Calculated properties

* hydroxylated m-HfO2(-111) slab with 2.3 singly coordinated and 2.3 bridge-bonded OH groups per nm² of surface, N atom (in C8H19N2OW; bonded to C and W) of the adsorbed product of the step O-W(NtBu)2(NMe2)* + H2O → O-W(NtBu)2(OH)* + HNMe2 (earlier: W(NtBu)2(NMe2)2 binds at O-H and loses NMe2 as HNMe2), surface coverage 0.76 nm⁻²: r2SCAN ΔSCF on r2SCAN+rVV10 geometries (remark: not checked against measurements; the product may have lower forms) core-level N 1s binding-energy shift (relative to N bonded to C and W in gaseous W(NtBu)2(NMe2)2) 0.54 eV, initial-state part of the N 1s shift (relative to N bonded to C and W in gaseous W(NtBu)2(NMe2)2) 1.39 eV, final-state (screening) part of the N 1s shift (relative to N bonded to C and W in gaseous W(NtBu)2(NMe2)2) -0.85 eV
* gaseous Ta(OMe)4, name: tetramethoxotantalum: binary-encounter-Bethe (BEB) theory on G0W0 levels//ωB97X-D3(BJ) (remark: not checked against measurements) peak total electron-impact ionisation cross-section 25.2 Å², electron energy at the ionization cross section maximum 80 eV
* alpha-arsenic triselenide, carbon substituting for selenium (C_Se), 4e position, CN = 2 (As), average neighbour distance 2.41 Å: r2SCAN+rVV10 with HSE06 band edges (remark: a lower state may be missing; a charge may not be stable) charge-state transition level (2+/0) referenced to the VBM 0.14 eV, charge-state transition level (2+/0) under the CBM 1.85 eV
* Al2Sc (Fd-3m), freestanding 0.62-nm-thick (110)-oriented thin film, atomic layers: 5, termination: Al on both faces: PBEsol on rescaled r2SCAN geometries (remark: this method missed its lab check on elements' work functions) workfunction ϕ 4.52 eV
* aqueous [Zn(C6H15NO3)(H2O)2]²⁺, distorted octahedral, singlet, ligand bound by 3 alcohol OH and 1 amine N, protonated at coordinated alcohol O ×3; ligand, in any protonation state: triethanolamine: B3LYP-D4/C-PCM with no outer waters maximum harmonic frequency ω_max 3829 cm^-1
* a-In-Ga-O (cation ratio In:Ga = 1:1), O atom (bonded to 4 In at 2.07 to 2.25 Å), pristine, quenched model 8: r2SCAN (remark: such values missed their lab check; a learned potential made the glass; the sign means little, as η is near 1) oxygen-17 quadrupolar coupling C_Q 2.61 MHz, quadrupolar asymmetry parameter ηQ 0.99
* bare (110) surface of rutile TiO2, Cl atom (in Cl3Ti; bonded to Ti) of the adsorbed product of the step TiCl4 → TiCl3* + Cl*, surface coverage 0.87 nm⁻²: HSE06 ΔSCF on r2SCAN+rVV10 geometries (remark: its lab check passed, but had no case like this; the product may have lower forms) binding energy Eb of the chlorine 2p3/2 level with respect to the vacuum level of the surface without adsorbates (calibrated to one measured line) 204.24 eV
* substitutional P on the Si site near the Si(001) surface covered with Si3N4, 1.2 Å deep in Si, measured from interface 1: HSE06 (remark: one site in one model; one charge is only metastable; this method missed its lab check) trap energy ET − EV for the +1/0 transition, referenced to the Si valence band 1.51 eV, trap energy ET − EV for the +1/-1 transition, referenced to the Si valence band 1.39 eV, trap energy ET − EV for the 0/-1 transition, referenced to the Si valence band 1.28 eV
* 4H-silicon carbide, arsenic–magnesium complex (As_Si–Mg_Si), 4H polytype, charge -1, on the Si site with 4 C at 1.88 to 1.89 Å, atom: As with 4 C at 1.85 to 1.94 Å, part of the defect: HSE06 ΔSCF on r2SCAN geometries (remark: such values missed their lab check) As 3d core-level shift with respect to As_Si in the +1 charge state -0.97 eV
* O-modified Ge(100) (6.3 O atoms/nm² added to the clean p(2×2) buckled-dimer surface), recoil ejection of GeO from the surface, kick along the outward normal to the group GeO as a whole with ligands that it shared with its neighbours, which has 1 Ge-O and 1 O-Ge bonds to the surface and whose Ge is outermost, 1.28 nm² cell at 0 K, one trajectory after a recoil of 7.037 eV: r2SCAN molecular dynamics m(GeO) within the atomic spheres at t = 14.9 fs 0.00 Bohr magnetons, m(GeO) within the atomic spheres at t = 32.14 fs 0.00 Bohr magnetons, m(GeO) within the atomic spheres at t = 56.14 fs 0.00 Bohr magnetons, m(GeO) within the atomic spheres at t = 86.14 fs 0.00 Bohr magnetons, m(GeO) within the atomic spheres at t = 125.14 fs 0.00 Bohr magnetons, m(GeO) within the atomic spheres at t = 170.14 fs 0.00 Bohr magnetons
* amorphous mixed oxide of indium, gallium and zinc in the atomic proportions 5:1:6, O atom (bonded to 1 Ga and 3 Zn; 2.90 Å from the defect) at an O vacancy holding one H (charge +1; as H on metal; the missing O was bonded to 2 In and 1 Ga; nearest metals Ga at 1.8 Å, In at 2.5 Å, In at 2.5 Å, Zn at 3.2 Å and In at 3.6 Å): r2SCAN (remark: such values missed their lab check; a learned potential made the glass) oxygen-17 quadrupolar coupling C_Q 1.83 MHz, quadrupolar asymmetry parameter ηQ 0.55
* amorphous mixed oxide of indium, gallium and zinc in the atomic proportions 1:1:4, O atom (neighbours Zn at 1.96 Å (which has 4 O), Zn at 2.04 Å (4 O), Zn at 2.05 Å (4 O), In at 2.14 Å (5 O); 2.43 Å from the defect) at an O vacancy (charge +2; the missing O was bonded to 1 In and 3 Zn; nearest metals Zn at 1.8 Å, Zn at 2.0 Å, Zn at 2.2 Å, In at 2.4 Å and Ga at 3.5 Å): r2SCAN with a full core hole (remark: such values missed their lab check; a learned potential made the glass) ΔE_onset (O K-edge XAS, relative to the same atom without the defect) -0.31 eV, change in oxygen K-edge X-ray absorption centroid energy from that of the same atom without the defect 0.01 eV
* Al2O3/GaN(0001) interface with a nearby oxygen vacancy, interface 1, GaN (0001) (Ga face)/amorphous Al2O3, d = 1.1 Å into the Al2O3: r2SCAN (remark: one site in one model; a metastable level in HSE06; includes a wider rearrangement of the stack; a lower structure may be missing; the same calculation in HSE06 missed its lab check) thermodynamic charge transition level ε(+2/+1) referenced to the GaN valence band maximum 1.85 eV
* (110) face of tungsten, initially clean, with 14.2 O per nm² added, one impact of a neutral 15 eV Ar atom, θi = 0°, impact parameters 1.43 Å to O (1.2 Å above the top) and 1.75 Å to O (1.2 Å above the top), T = 0 K, depth zero at the host's topmost atom and positive inward: r2SCAN molecular dynamics (remark: one trajectory, not a mean) PE gain (t = 1.3 fs) -0.04 eV, PE gain (t = 8.9 fs) 0.10 eV, PE gain (t = 16.6 fs) 1.27 eV, PE gain (t = 26.2 fs) 5.78 eV, PE gain (t = 43.8 fs) 11.65 eV, PE gain (t = 45.7 fs) 11.12 eV
* a-In-Ga-O (cation ratio In:Ga = 1:5), O atom (bonded to 3 Ga; 2.77 Å from the defect) at an O vacancy holding one H (charge -1; as H on metal; the missing O was bonded to 3 Ga; nearest metals Ga at 1.7 Å, Ga at 1.8 Å, Ga at 2.2 Å, In at 3.2 Å and Ga at 3.4 Å): r2SCAN (remark: not checked against measurements; a learned potential made the glass; metals trap two of the electrons, and in HSE06 such forms are almost never as stable as charge +1; without the cell's charged background, about 0.2 eV higher per unit of positive charge; with the core hole its sign may differ) O 1s BE shift (initial state only) vs. mean O BE of the defect-free film 0.34 eV, initial-state contribution to the O 1s binding energy shift, referenced to the same atom with no defect present 0.17 eV
* reaction Rh(hfac)(CO)2* → Rh(CO)2* + hfac* on Rh(111) precovered with 4.5 C2H5 per nm², 1.57 nm² cell, hfac: hexafluoroacetylacetonate: harmonic transition-state theory on r2SCAN+rVV10//rev-vdW-DF2 (remark: the same calculation in rev-vdW-DF2 missed its lab check on clean surfaces' barriers; the slab's lower magnetic state isn't used; may be too fast, as any rise to the separated fragments isn't counted) base-10 logarithm of the forward reaction rate constant in s⁻¹ at 200 °C -6.7, base-10 logarithm of the forward reaction rate constant in s⁻¹ at 300 °C -3.6, base-10 logarithm of the forward reaction rate constant in s⁻¹ at 400 °C -1.3, log10 of the unblocked reaction probability per gas-surface encounter at 300 °C (no blocking by the layer) 0.0
* H interstitial near the nitrided SiO2–4H-SiC(11-20) interface, 0.2 Å into the 4H-SiC from interface 1, bonded to 1 N at charge +1, bonded to 1 Si at charge -1: HSE06 (remark: one site in one model; a metastable level; this method missed its lab check) trap energy ET − EV for the 0/-1 transition, with EV of 4H-SiC 1.20 eV, EC − ε(0/-1) of 4H-SiC 1.94 eV, ε(0/-1) − E_VBM, a-SiO2 3.73 eV, (0/-1) charge transition level below the CBM of amorphous SiO2 3.74 eV
* a single Pd adatom at a close-packed step of Nb(110): transition-state theory on RPBE with PBEsol's prefactor (remark: the same calculation in r2SCAN+rVV10 missed its lab check on barriers; the slab's magnetism may be an artefact) terrace site-to-site jump frequency per path at 25 °C 170000 s⁻¹, terrace site-to-site jump frequency per path at 100 °C 4.3e+06 s⁻¹, terrace site-to-site jump frequency per path at 250 °C 1.7e+08 s⁻¹, terrace site-to-site jump frequency per path at 400 °C 1.3e+09 s⁻¹
* CH2C(CH2)N adsorbed on Ni/Si-terminated NiSi(111) precovered with 2.6 Ni per nm², 1.16 nm² cell: rev-vdW-DF2 Bader net charge Q_ads -1.97 e, Δφ on adsorption -0.42 eV, maximum harmonic vibrational wavenumber of the adsorbate 3121 cm^-1
* zinc-blende ZnO doped with 4.17% Li on the cation sublattice and compensated by 2.08% vacancies on the O sublattice, zero external stress, random alloy modelled by one Zn46Li2O47 SQS: r2SCAN+rVV10 volume per cation 23.43 Å^3
* Sc-decorated Σ3(111)/[1-10] coherent twin GB in fcc-Cu, substitutional at Cu site, 6.02 solute atoms/nm²: LAK + Landauer transport (remark: the same calculation in r2SCAN missed its lab check on pure metals' clean boundaries; the solute hardly binds there; the solute's site lies off the boundary plane; may not be converged) ΔRA relative to the clean boundary 0.428 fΩ m², RA 0.453 fΩ m², mean probability of electron backscattering at the interface 33.6 %, Landauer G/A 0.7402 ×10¹⁵ S/m²
* amorphous InGaZnO4, O atom (bonded to 1 In and 3 Zn; 3.52 Å from the defect) at an O vacancy with one H 2.2 Å away (charge -1; as H on metal; the missing O was bonded to 1 In, 1 Ga and 1 Zn; the metals nearest to the vacant site are In at 1.6 Å, Ga at 1.7 Å, Zn at 2.5 Å, Zn at 2.7 Å and Ga at 3.7 Å): LAK on r2SCAN geometries (remark: such values missed their lab check; a learned potential made the glass; metals trap two of the electrons, and in HSE06 such forms are almost never as stable as charge +1) oxygen-17 quadrupolar coupling C_Q 1.27 MHz
* CuAu-type InGaAs2, mercury substituting for gallium (Hg_Ga), alternating In and Ga (001) planes (real alloy largely random), charge state -1: r2SCAN (remark: such values missed their lab check, which had only other elements; one k-point can split like atoms by about 0.3 eV) In 3d core-electron binding energy shift ΔCEBE referenced to defect-free bulk (initial-state model, mean of 8 atoms at a distance of 4.2 Å from the defect centre) -0.28 eV, Ga 2p core-electron binding energy shift ΔCEBE referenced to defect-free bulk (initial-state model, mean of 4 atoms at a distance of 4.2 Å from the defect centre) -0.33 eV
* tantalum nitride (Fm-3m), freestanding 1.14-nm-thick (111)-oriented thin film, 9 atomic layers thick, Ta-terminated top and bottom, current in the [10-1] direction at 300 K: PBEsol + non-self-consistent spin-orbit coupling on rescaled r2SCAN geometries (remark: not checked against measurements) ballistic conductance per unit width G/W 13.5 G₀/nm, ballistic conductance per unit area 0.921 ×10¹⁵ S/m², per-area ballistic conductance ratio (G/A)/(G/A)_bulk 0.585, relative conductivity σ/σ_bulk (constant-τ approximation, same τ for both) 0.332